Simulation summary

When Sc₂TaNbN₄ (space group P3m1, #156) (-1.2% (112̄0) biaxial strain) is calculated with PBE, the density of electronic states g(E) within roughly 0.4 eV on either side of the Fermi level is 0.116 states/eV per atom, the E(ε) − E(0) is 5.900 meV per atom and the mean in-plane stress (negative in compression) is -7.051 GPa.
We ran PBE on HfZr4TiN6 (space group Cm) (-3.6% biaxial strain in the (100) plane, other dimensions held) and found that its density of electronic states g(E) within roughly 0.4 eV on either side of the Fermi level is 0.279 states/eV per atom, its E(ε) − E(0) is 60.73 meV per atom and its mean in-plane stress (negative in compression) is -25.36 GPa.
When Mo₂CoNiSi₈ (space group P2/m, #10) (P = 12 GPa) is calculated with AM05, the density of electronic states g(E) within roughly 0.4 eV on either side of the Fermi level is 0.300 states/eV per atom.
We ran PBEsol on Ta2VNb3C6 (space group C2/m) (+2.25% biaxial strain in the (100) plane) and found that its density of electronic states g(E) within roughly 0.4 eV on either side of the Fermi level is 0.413 states/eV per atom, its E(ε) − E(0) is 25.23 meV per atom and its mean in-plane stress (negative in compression) is 16.03 GPa.
We ran PBEsol on SbAlPAs (space group P3m1) and found that its density of electronic states g(E) within roughly 0.4 eV on either side of the Fermi level is 0.311 states/eV per atom.
We ran PBEsol on HfZr₂WF₁₂ (space group R3̄m, #166) and found that its density of electronic states g(E) within roughly 0.4 eV on either side of the Fermi level is 0.565 states/eV per atom.
When Ni₂CuSn (space group P3m1, #156) is calculated with revPBE, the density of electronic states g(E) within roughly 0.4 eV on either side of the Fermi level is 0.604 states/eV per atom.
We ran PBE+D3(BJ) on Pt₄SSe₄Te₃ (space group Pm, #6) (remark: doubtful) and found that its density of electronic states g(E) within roughly 0.4 eV on either side of the Fermi level is 0.311 states/eV per atom.
We ran r2SCAN on CsRbOs₄O₁₂ (space group I4̄m2, #119) and found that its density of electronic states g(E) within roughly 0.4 eV on either side of the Fermi level is 0.534 states/eV per atom.
We ran PBE on Na₂LiSe₃ (space group Cmcm, #63) (in the Na₂LiS₃ lattice) and found that its density of electronic states g(E) within roughly 0.4 eV on either side of the Fermi level is 0.278 states/eV per atom.
When FeSb₃ (space group Im3̄, #204) (in the RhSb₃ lattice) is calculated with optB86b-vdW, the density of electronic states g(E) within roughly 0.4 eV on either side of the Fermi level is 0.766 states/eV per atom, the near-E_F spin polarization is -65.77 % and the maximum local spin moment is 1.009 Bohr magnetons.
We ran PBEsol on NiAg₄ (space group C2/m, #12) and found that its density of electronic states g(E) within roughly 0.4 eV on either side of the Fermi level is 0.525 states/eV per atom.
When RuCuAl₁₂ (space group Amm2, #38) (P = 5 GPa) is calculated with PBEsol, the density of electronic states g(E) within roughly 0.4 eV on either side of the Fermi level is 0.401 states/eV per atom.
We ran PBEsol on BaMoP₂O₈ (space group C2/m, #12) (under uniaxial strain of -1% in the [001] direction) (remark: doubtful) and found that its density of electronic states g(E) within roughly 0.4 eV on either side of the Fermi level is 0.241 states/eV per atom and its near-E_F spin polarization is 99.08 %.
We ran PBEsol on Nb3CN2 (space group Pmmm) and found that its density of electronic states g(E) within roughly 0.4 eV on either side of the Fermi level is 0.458 states/eV per atom.
When Pt₂Si (space group Pnnm, #58) is calculated with PBEsol, the density of electronic states g(E) within roughly 0.4 eV on either side of the Fermi level is 0.404 states/eV per atom.
We ran r2SCAN on Co₂Pt₃Si₁₀ (space group I4/mmm, #139) (+1.2% (001) biaxial strain) and found that its density of electronic states g(E) within roughly 0.4 eV on either side of the Fermi level is 0.163 states/eV per atom, its E(ε) − E(0) is 2.167 meV per atom and its mean in-plane stress (negative in compression) is 2.057 GPa.
We ran PBE on Co₈Si₃Ge (space group Pm, #6) (spin-restricted) and found that its density of electronic states g(E) within roughly 0.4 eV on either side of the Fermi level is 1.039 states/eV per atom.
When Ge₅C₇ (space group P3m1, #156) (-2% (0001) biaxial strain) is calculated with GFN1-xTB (tight binding), the density of electronic states g(E) within roughly 0.4 eV on either side of the Fermi level is 0.180 states/eV per atom, the E(ε) − E(0) is 12.16 meV per atom and the mean in-plane stress (negative in compression) is -8.876 GPa.
We ran PBEsol on NbTi₃O₈ (space group Pmm2, #25) and found that its density of electronic states g(E) within roughly 0.4 eV on either side of the Fermi level is 0.469 states/eV per atom.
We ran AM05 on LiPdGa₂ (space group Pm3̄m, #221) and found that its density of electronic states g(E) within roughly 0.4 eV on either side of the Fermi level is 0.309 states/eV per atom.
We ran PBE on Nb₄CP₃ (space group P3m1, #156) and found that its density of electronic states g(E) within roughly 0.4 eV on either side of the Fermi level is 0.492 states/eV per atom.
We ran LDA on PdPtGeSi (space group Pm, #6) (under uniaxial strain of -1.2% in the [001] direction) and found that its density of electronic states g(E) within roughly 0.4 eV on either side of the Fermi level is 0.268 states/eV per atom.
When HfTi₄Se₁₀ (space group P3̄m1, #164) (-1.2% (0001) biaxial strain) is calculated with PW91, the density of electronic states g(E) within roughly 0.4 eV on either side of the Fermi level is 0.301 states/eV per atom.